Calculated properties

gaseous Mg(NH2)(OiPr), name: amido(isopropoxo)magnesium | binary-encounter-Bethe (BEB) theory on G0W0 levels//ωB97X-D3(BJ) (remark: not checked against measurements) | Maxwellian electron-impact ionization rate coefficient at Te = 2 eV: 5.3e-16 m³/s | Maxwellian electron-impact ionization rate coefficient at Te = 3 eV: 3.9e-15 m³/s | Maxwellian electron-impact ionization rate coefficient at Te = 5 eV: 2.4e-14 m³/s | Maxwellian electron-impact ionization rate coefficient at Te = 10 eV: 1.2e-13 m³/s
fluorinated bixbyite Y2O3(111), with 3.1 bridging F per nm², Cl atom (bonded to 3 Y of the surface) of reacted MoO2Cl2 (split into ClMoO2 (on O and Y) and Cl (on Y)), coverage 0.52 per nm² | r2SCAN+rVV10 (remark: other products may be lower) | shortest Cl–Y_surf bond distance: 2.90 Å | largest Cl(adsorbate)–Y(surface) bond distance: 2.97 Å | perpendicular height above the outermost heavy atom of the adsorbate-free substrate: 0.5 Å
monoclinic HfO₂ (space group No. 14), Ag_Hf center, charge 0, spin 1/2, about C1 symmetry, nucleus: Hf with 7 O at 2.07 to 2.16 Å, 2.07 Å from the atom with the most spin | PBEsol on HSE06 geometries (remark: the isotropic part lacks core polarization) | A_iso(¹⁷⁷Hf): -19.8 MHz | ¹⁷⁷Hf anisotropic hyperfine parameter b (A∥ = a + 2b): 0.50 MHz
hydroxylated monoclinic ZrO₂(1̄11) surface (4.5 bridging OH/nm²), C atom (bonded to 3 H and C) of intact adsorbed RuCpEt(CO)2, adsorbed at a surface density of 0.75 × 10¹⁴ per cm² | HSE06 ΔSCF on r2SCAN+rVV10 geometries (remark: its lab check passed, but had no case like this) | EB(C 1s) (adsorbate-free surface E_vac = 0, calibrated to one experimental line): 289.82 eV
zinc-blende GaAs, (Mg_Ga–S_As) defect complex, charge 0, C3v symmetry, local vibrational mode: the 2nd highest of 2, 2-fold degenerate | RPBE at r2SCAN's lattice | ω_harm (64-site cell, 1 k-point): 331 1/cm
non-crystalline Ga-Zn oxide of metal composition Ga:Zn = 2:1, O atom (bonded to 2 Ga and 1 Zn; 3.11 Å from the defect) at an O vacancy (charge 0; the missing O was bonded to 2 Ga and 1 Zn; nearest metals Ga at 1.7 Å, Zn at 1.7 Å, Ga at 2.4 Å, Ga at 3.2 Å and Ga at 3.5 Å) | r2SCAN meta-GGA (remark: such values missed their lab check; a learned potential made the glass) | NQCC C_Q for ¹⁷O: 6.08 MHz | quadrupolar asymmetry: 0.41
polar orthorhombic (Pca21) Hf0.5Zr0.5O2 with La on 9.38% of the cation sites and V on 9.38% of the cation sites, stress-free, one quasi-random Hf13Zr13La3V3O64 cell | DFT (PBEsol) (remark: the polar phase is strongly distorted) | average low-frequency dielectric constant at constant strain: 33.7 | static dielectric tensor component ε11 at fixed strain, with 1 along the long axis a: 24.9 | strain-clamped static dielectric constant εbb: 34.1 | static dielectric tensor component ε33 at fixed strain, with 3 along the polar axis c: 41.9
diffusion of the Ru self-interstitial along the Σ3 (112)[1-10] symmetric tilt grain boundary in CsCl-type RuAl | RPBE (remark: not checked against measurements; the defect's lowest form includes an antisite, and might come apart) | migration barrier along [11̄0]: 0.41 eV | migration barrier along [111̄]: 0.91 eV | lowest activation energy for migration along the boundary minus that in the bulk: 0.34 eV | migration barrier in the easiest direction minus the bulk's, plus the segregation energy: -0.64 eV
ordered Ga₀.₅Al₀.₅Sb (space group No. 115), Bi_Ga center, alloy with an ordered atomic arrangement | HSE06 hybrid DFT (remark: a charge may not be stable) | highest stable charge state: 2 e
α-cristobalite SiO2(101) with 4.9 Cl per nm², etch step (*O)SiCl3 + HCl(g) → *OH + SiCl4(g) (HCl breaking the last Si-O back bond; once the site has reacted with 2 HCl), 1.63 nm² cell | r2SCAN+rVV10 | new O-H bond length in the product: 0.97 Å
clean (0001) surface of hexagonal La₂O₃, F atom (bonded to 2 La of the surface) of reacted F2 (split into 2 × F (on La)), adsorbed at a surface density of 0.83 × 10¹⁴ per cm² | r2SCAN on r2SCAN+rVV10 geometries (remark: other products may be lower) | Bader effective charge of fluorine in the ground state: -0.80 e
amorphous indium gallium zinc oxide with an atomic ratio of In:Ga:Zn = 2:1:3, O atom (bonded to 1 In, 1 Ga and 1 Zn; 3.30 Å from the defect) at an O vacancy (charge +2; the missing O was bonded to 1 Ga and 3 Zn; nearest metals Zn at 2.3 Å, Zn at 2.4 Å, Zn at 2.6 Å, Ga at 3.0 Å and Zn at 3.4 Å) | r2SCAN meta-GGA (remark: such values missed their lab check; a learned potential made the glass) | NQCC C_Q for ¹⁷O: 5.71 MHz | quadrupolar asymmetry: 0.53
IrAl (space group Pm-3m), randomly placed F atoms on Ir sites, 11.8 per 100 lattice sites, or 24% of the Ir sites | DFT (PBEsol) (remark: the lattice partly rebuilt itself on relaxing; not fully relaxed) | root-mean-square displacement of atoms from their ideal lattice positions: 0.46 Å | maximum principal strain relative to the perfect crystal at equal volume, in any cell, ±2 percentage points: 1.0 %
wurtzite AlN (space group No. 186), (Ca_Al–Si_Al) defect complex, charge +1, spin 1/2, about C1 symmetry, nucleus: N with 4 Al at 1.86 to 1.90 Å, 2.79 Å from the atom with the most spin | r2SCAN on HSE06 geometries | ¹⁴N NQCC: 0.11 MHz | Voronoi spin population of the atom: 0.060 electrons
amorphous In-Ga-Zn oxide (In:Ga:Zn = 2:3:1), O atom (bonded to 2 In, 1 Ga and 1 Zn; 3.05 Å from the defect) at interstitial H (charge +1; as a hydroxyl; nearest metals Ga at 2.5 Å, In at 2.7 Å, In at 2.9 Å, Zn at 3.1 Å and Ga at 3.1 Å) | LAK on r2SCAN geometries (remark: such values missed their lab check; a learned potential made the glass) | NQCC C_Q for ¹⁷O: 2.98 MHz
surface reaction SiH₃N(CH₃)₂(ads) → SiH₂N(CH₃)₂(ads) + H(ads) on Ni/Si-terminated NiSi(111) initially covered with CO at 8.6 per nm², simulation cell of 1.16 nm² in the surface plane | rev-vdW-DF2 (remark: this method missed its lab check on clean surfaces' barriers; the surface itself rearranges; the barrier may be too high, as the path starts above the reactants' lowest state; the layer rearranges into a higher form than its reference, and a lower one may exist) | activation energy from the adsorbed reactant: 0.90 eV
breaking of the Si-O bond in a cluster model of SiO₂, Si(OH)F₂-OSiH₃, on reaction with HF in the aqueous phase, 6 additional explicit water molecules, 1 M etchant, associative mechanism | LC-ωPBE-D3(BJ)/SMD//B3LYP-D4 (remark: this method missed its lab check) | Gibbs energy of activation at 25 °C taken as the largest increase from the reactants or any preceding minimum: 46.6 kJ/mol | log10 k (Eyring, per bond, k in s⁻¹, 25 °C, 1 M etchant): 4.6
amorphous Ta2O5 with 4.7 OH per nm², reaction O-Ti(OiPr)3* + H2O → O-Ti(OH)(OiPr)2* + iPrOH (co-reactant's ligand exchange; following O-H* + Ti(OiPr)4 → O-Ti(OiPr)3* + iPrOH; the grafted Ti is bonded to two O and one OH of the surface), 1.27 nm² cell | HSE06-D3(BJ)//r2SCAN+rVV10 (remark: r2SCAN+rVV10 missed its lab check on barriers; one patch of a glass that a learned potential made; the barrier may be largely the molecule's release from another site) | activation energy from the adsorbed state: 0.93 eV | apparent activation energy (TS relative to the separated reactants): 0.29 eV | reverse reaction barrier relative to the adsorbed product state: 0.05 eV
tetragonal (P42/nmc) ZrO2 with V on 6.25% of the cation sites and N on 3.12% of the anion sites, stress-free, one quasi-random Zr30V2O62N2 cell | HSE06 hybrid DFT (remark: not checked against measurements) | min(apc, bpc, cpc): 5.068 Å | second-longest pseudocubic lattice parameter: 5.071 Å | largest pseudocubic lattice parameter: 5.221 Å
non-crystalline Ga-Zn oxide of metal composition Ga:Zn = 1:2, O atom (bonded to 4 Zn; 3.25 Å from the defect) at an O vacancy (charge +2; the missing O was bonded to 4 Zn; nearest metals Zn at 1.9 Å, Zn at 2.1 Å, Zn at 2.4 Å, Zn at 3.0 Å and Zn at 3.3 Å) | LAK on r2SCAN geometries (remark: such values missed their lab check; a learned potential made the glass) | NQCC C_Q for ¹⁷O: 2.33 MHz
tetragonal (P42/nmc) HfO2 with Ba on 6.25% of the cation sites and compensating vacancies on 3.12% of the O sites, clamped to the polar phase's (111) plane at 0% biaxial strain, in its own lowest orientation, one quasi-random Hf30Ba2O62 cell | HSE06 on r2SCAN+rVV10 geometries (remark: the same calculation in r2SCAN+rVV10 missed its lab check; the tetragonal cell is distorted, and is tetragonal only on average) | energy relative to the polar orthorhombic Pca2_1 film: -2.8 meV per formula unit
zircon (ZrSiO₄), (La_Zr–N_O) defect complex, defect charge +1, electron spin 1/2, point symmetry ~C1 | DD-PBE0 on HSE06 geometries (remark: a lower, rearranged state exists) | integrated spin density summed over all La sites: 0.02 electrons | integrated spin density summed over all N sites: 0.68 electrons | integrated spin density summed over all O sites: 0.29 electrons | integrated spin density summed over all Si sites: 0.01 electrons | integrated spin density summed over all Zr sites: 0.01 electrons
TiTaN₂ (space group No. 141), vacancy-mediated indium diffusion, ordered compound, not a random alloy, X_N–V_N pair (X = migrating atom) | PBEsol on r2SCAN geometries (remark: the same calculation in r2SCAN missed its lab check) | extrinsic diffusion activation energy (fixed vacancy concentration): 1.28 eV
an O vacancy with added N near the interface of amorphous SiO2 on amorphous InGaZnO4, 2.2 Å into the amorphous InGaZnO4 from interface 2 | HSE06 hybrid DFT (remark: one site in one model) | total spin magnetisation in charge state -1: 0.00 μ_B | shortest bond length of the N atom, to Ga, charge state -1: 1.860 Å | IAO-based partial atomic charge on N at total charge -1: -1.33 e